Formula & Space group & Functional & Remark & Energy of mixing from MgAgSb and MgAgAs in the F-43m structure [meV/atom] \\
\hline
ordered MgAgSb0.25As0.75 & P-43m, No. 215 & PBEsol & doubtful: the cell and its end members may not have kept one structure & 9.420 \\